Langmuir–Hinshelwood step TaBr5* + Si* → TaBr4* + SiBr* on Si-precovered (11.8 Si per nm²), Si-terminated TaSi2(10-12), 1.53 nm² cell | optB88-vdW//rev-vdW-DF2 (remark: the same calculation in rev-vdW-DF2 missed its lab check on clean surfaces' barriers; the surface itself rearranges) | E_act vs. separately adsorbed reactants 0.69 eV
polar Pca2₁ phase of Hf0.5Zr0.5O2 with 3.12 cat.% Ba and 3.12 cat.% W, stress-free, one quasi-random Hf15Zr15BaWO64 cell, lowest unconstrained path found for polarization reversal in 32 formula units | HSE06 on r²SCAN+rVV10 geometries (remark: not checked against measurements) | transition-state energy for polarization switching, relative to the initial polar state 29.3 meV per formula unit
amorphous SiO2 between TaN(001) electrodes with 4.0 more O per nm², O atom (bonded to 1 Si at 1.64 Å and 1 Ta at 1.91 Å with an angle of 134°; 2.5 Å from the defect's centre; 2.0 Å into the amorphous SiO2 from the electrode's outer plane) at an O vacancy (3.9 Å into the amorphous SiO2 from the electrode's outer plane) in a stack | r²SCAN ΔSCF (remark: atoms' shifts narrowly missed their lab check; one small model of the interface) | XPS binding-energy shift of O 1s from the same atom's defect-free value 0.14 eV
AlN(10-10), with one OH on each top Al and one H on each top N, surface O atom (bonded to Al, and to Ti of the adsorbate; level with the adsorbate-free surface's top heavy atom) beside the adsorbed product of the step O-H* + Ti(NMe2)4 → O-Ti(NMe2)3* + HNMe2, coverage 1.08 per nm² | r²SCAN+rVV10 (remark: the surface is metastable, as it has a lower form; the product may have lower forms) | oxygen–aluminum bond length 1.72 Å | length of the O-Ti bond to the adsorbed species 1.80 Å
amorphous oxide with a metal composition of In:Ga:Zn = 1:3:6, Zn atom (bonded to 4 O; 2.02 Å from the defect) at an O vacancy holding one H (charge +1; as H on metal; the missing O was bonded to 1 Ga and 3 Zn; nearest metals Ga at 1.7 Å, Zn at 2.0 Å, Zn at 2.1 Å, Zn at 2.6 Å and Zn at 3.4 Å) | r2SCAN meta-GGA (remark: not checked against measurements; a learned potential made the glass; without the cell's charged background, about 0.2 eV higher per unit of positive charge; with the core hole its sign may differ) | initial-state ΔBE(Zn 1s) vs. the Zn mean in the defect-free film 0.62 eV | initial-state zinc 1s core-electron binding energy minus that of the same atom without the defect 0.39 eV
a free-standing (-111) film of 6 cation layers cut from monoclinic (P21/c) HfO2, 2×1 cell, bare, doped with 2 Y for Hf and 1 O vacancy per 87 Å² cell, dopants in the second cation layer | PBEsol on r²SCAN+rVV10 geometries (remark: not checked against measurements; includes a move of the O vacancy to the surface) | energy to dissolve bixbyite Y2O3 in the host and precipitate monoclinic HfO2 0.515 eV per Y | vacuum-level offset of the doped film minus that of the undoped film (dopant-side face relative to the opposite face) -0.32 eV
fluorinated alpha-Al2O3(0001), 10.2 F/nm², reaction Al* + F* + SiCl4(g) → AlCl* + SiFCl3(g) at a top Al atom (originally bonded to 3 F and 3 O), in a rebuilt form of the surface, 1.37 nm² cell | rev-vdW-DF2//r²SCAN+rVV10 (remark: not checked against measurements; the surface has many rebuilt forms, and lower ones may exist) | reaction energy for uptake of the ligand -0.45 eV
single Bi atom adsorbed at a close-packed step of W(110) | GGA-PBEsol (remark: the same calculation in r2SCAN+rVV10 missed its lab check on barriers) | upper-terrace diffusion barrier (hopping) 0.585 eV | activation energy for adatom hopping along the foot of the step 0.428 eV | step-descent barrier by hopping, from the upper step edge 0.763 eV | Ehrlich–Schwoebel barrier for hopping (step-descent saddle energy minus terrace saddle energy) 0.447 eV
migration of the H atom deeper into NiAl at its Al-terminated (100) surface, 1.5 H atoms/nm², from its most stable site on the surface to that up to 2.15 Å deep, no tunneling | r²SCAN+rVV10 + harmonic transition-state theory on rescaled rev-vdW-DF2 geometries and vibrations (remark: not checked against measurements) | base-10 logarithm of the rate constant in s⁻¹ at 200 °C -3.3 | base-10 logarithm of the rate constant in s⁻¹ at 300 °C -0.5 | base-10 logarithm of the rate constant in s⁻¹ at 400 °C 1.5
amorphous InGaZnO4 surface with 6.9 OH groups per nm², band of the rock of CH3 bonded to Al (the higher in wavenumber of 2 such; 2 modes per cell) at the reacting site after the step O-H* + AlMe3 → O-AlMe2* + CH4, 1.2 nm² cell | r²SCAN+rVV10 (remark: such values missed their lab check in r2SCAN+rVV10; one small patch, and a learned potential made the glass; the product may have lower forms) | intensity-weighted mean harmonic frequency 702 1/cm
bare rutile TiO2(110), ordered monolayer of the thiol C12H10S (R-SH → RS* + H*, R = biphenyl-4-yl, H* on a surface anion), 5.23 molecules per nm², 2 per cell | rev-vdW-DF2 (remark: this kind of calculation missed its lab check; sensitive to the slab's thickness; not every molecule is bonded to the surface; protons moved, so the layer isn't quite the equation's product) | d_SAM (top uncoated-surface atom to top adsorbate atom, excl. H) 10.5 Å
the reaction CH4* → CH3* + H* on Al/Co-terminated CoAl(110) precovered with 6.6 Al(CH3) per nm², 0.91 nm² cell | RPBE//rev-vdW-DF2 (remark: the layer rearranges into a higher form than its reference, and a lower one may exist; the barrier may be too high, as the path starts above the reactants' lowest state) | reverse barrier referenced to the products adsorbed separately 0.53 eV